{"compound": "AlHfNbO6(100)", "space_group": "P4_2nm, No. 102", "system": "9.3 Å film", "method": "rMS-RPBEl", "ionization energy [eV]": 7.51}
{"compound": "CoSb2O3Br2", "system": "Pb_Sb in a sheet, 25% Pb", "method": "HSE06 hybrid DFT", "remark": "not the ground state; doubtful", "calculated widest gap near the Fermi level [eV]": 1.858}
{"compound": "Hf2Ti2Al3", "space_group": "Cmmm, No. 65", "system": "Sc_Hf, 1 in 8", "method": "r2SCAN+D3(BJ)-ATM", "substitution energy [eV]": 0.31}
{"compound": "K2TiS3", "space_group": "C2/c, No. 15", "system": "neutral V_S (6-fold site), 24-atom cell, from the pure elements", "method": "GGA-PBEsol", "formation energy [eV]": 2.47}
{"compound": "Ba2UNiO6", "space_group": "Fm-3m, No. 225", "system": "neutral Li_i, 40-atom cell", "method": "GGA-PBEsol", "largest shift of a host atom [Å]": 0.340}
{"compound": "MnSb2", "space_group": "Pa-3, No. 205", "method": "PBEsol+DMFT", "largest lasting moment of a d shell in the paramagnet [μB]": 3.156, "largest instantaneous moment of a d shell [μB]": 3.355}
{"compound": "InGaNSb", "space_group": "Pmn2_1, No. 31", "system": "Si_N, 1 in 8", "method": "DFT-LDA", "density of states within about 0.4 eV of the Fermi level [states/eV per atom]": 0.135}
{"compound": "Cu2TeBr6", "space_group": "R-3, No. 148", "system": "neutral V_Cu, 36-atom cell", "method": "rVV10", "net spin moment of the cell [μB]": 1, "largest spin moment on one atom [μB]": 0.182}
{"compound": "VFe4Al3", "space_group": "P4/mmm", "system": "Co substituting for Fe (14-fold site), 1 in 16", "method": "GGA-PBEsol", "remark": "doubtful", "net spin moment of the cell [μB]": 4.901}
{"compound": "AuCu2AlS4", "space_group": "I-42m, No. 121", "method": "r2SCAN meta-GGA", "lattice constant a [Å]": 5.400, "lattice constant c [Å]": 10.45}
{"compound": "LuScMnFe3C4", "space_group": "C2, No. 5", "method": "GGA-PBEsol", "formation energy [eV per atom]": -0.39}
{"compound": "PdNi2B", "space_group": "Cmcm", "system": "(010) surface, 8.3 Å film", "method": "r2SCAN meta-GGA", "work function [eV]": 4.75}
{"compound": "SnS", "space_group": "Cmc2_1, No. 36", "system": "sheet, 3 layers", "method": "OFR2", "electron affinity [eV]": 3.31, "expt.": "SnS (Pnma): electron affinity = 3.65 eV (single crystal, 300 K, XPS and IPES)"}
{"compound": "AsP5", "space_group": "Cm, No. 8", "system": "sheet, 2 layers", "method": "r2SCAN+D3(BJ)", "calculated band gap [eV]": 0.74}
{"compound": "Li3NbO4", "space_group": "I-43m", "system": "Al substituting for Nb, 1 in 4", "method": "SevenNet-l3i5 (machine-learned potential)", "substitution energy [eV]": 4.01}
{"compound": "Fe9ReGe8", "space_group": "Cm, No. 8", "system": "middle pair", "method": "MACE-MPA-0 (machine-learned potential)", "interaction energy of the pair (negative for attraction) [eV]": 0.376}
{"compound": "Sc2TiB6", "space_group": "P-31m, No. 162", "system": "Zr_Sc, 1 in 12", "method": "HSEsol", "density of states within about 0.4 eV of the Fermi level [states/eV per atom]": 0.205}
{"compound": "Rh5Pt", "space_group": "P-62m, No. 189", "system": "neutral V_Rh (next to 2 Pt and 10 Rh), 36-atom cell", "method": "HSE06 hybrid DFT", "density of states within about 0.4 eV of the Fermi level [states/eV per atom]": 1.284}
{"compound": "LiTaCoAl", "space_group": "F-43m, No. 216", "system": "neutral Li_Ta, 32-atom cell, from the pure elements", "method": "GGA-PBEsol", "remark": "doubtful", "formation energy [eV]": 1.88}
{"compound": "KEuPdO3", "space_group": "C2/m", "method": "PBE0-1/3", "calculated widest gap near the Fermi level [eV]": 4.049, "calculated gap between filled and empty levels [eV]": 4.049, "largest spin moment on one atom [μB]": 5.965}
{"compound": "GdRhSi", "space_group": "Pnma, No. 62", "method": "GGA-PBEsol", "lowest optical phonon at the zone centre (negative if imaginary) [cm⁻¹]": 97.57}
{"compound": "Cd3HgSe3S", "space_group": "Amm2", "method": "HSE06 hybrid DFT", "hole mass (harmonic mean over directions) [m_e]": 0.229, "energy of mixing from Cd3HgS4 and Cd3HgSe4 in the Amm2 structure [meV/atom]": 9.472}
{"compound": "BaSbO2Cl", "space_group": "Cmcm", "system": "(100) surface, 8.7 Å film", "method": "r2SCAN+D3(BJ)", "surface energy [J/m²]": 0.91}
{"compound": "DyCd2", "space_group": "P6/mmm", "method": "DFT-LDA", "calculated band gap [eV]": 0.00}
{"compound": "Ca4HfNb3N8", "space_group": "R-3m, No. 166", "system": "O_N (next to 3 Ca and 3 Nb), 12.5% O", "method": "PBEsol+DMFT", "largest lasting moment of a d shell in the paramagnet [μB]": 0.183, "largest instantaneous moment of a d shell [μB]": 1.567}
{"compound": "MnNi2Al3(110)", "space_group": "P4/mmm, No. 123", "system": "5.9 Å film", "method": "GGA-PBEsol", "density of states within about 0.2 eV of the Fermi level [states/eV per atom]": 0.658, "spin polarisation near the Fermi level [%]": -11.95, "largest spin moment on one atom [μB]": 2.916}
{"compound": "WNi3", "space_group": "P63/mmc", "method": "MS-B86bl", "remark": "doubtful: it includes the strain energy of another functional's geometry", "formation energy [eV per atom]": -0.02}
{"compound": "TaMoSe4", "system": "neutral V_Se (next to 1 Mo and 2 Ta) in a sheet, 36-atom cell", "method": "r2SCAN meta-GGA", "density of states within about 0.4 eV of the Fermi level [states/eV per atom]": 0.374}
{"compound": "Cu3SbSe4", "space_group": "Pmm2, No. 25", "method": "OFR2", "density of states within about 0.4 eV of the Fermi level [states/eV per atom]": 0.550}
{"compound": "SnSi5", "space_group": "Cmc2_1, No. 36", "system": "neutral Si_Sn, 36-atom cell, Si-rich", "method": "HSE06 hybrid DFT", "remark": "doubtful: it includes the strain energy of another functional's geometry", "formation energy [eV]": 0.71}
{"compound": "Zr2Ti2GeSi", "space_group": "P4mm, No. 99", "system": "neutral Ti_Zr (next to 1 Ge and 4 Si), 24-atom cell", "method": "optB86b-vdW", "density of states within about 0.4 eV of the Fermi level [states/eV per atom]": 0.867}
{"compound": "TaMo10", "space_group": "C2/m, No. 12", "method": "PET-MAD-S 1.6 (machine-learned potential)", "lowest optical phonon at the zone centre (negative if imaginary) [cm⁻¹]": 120.9}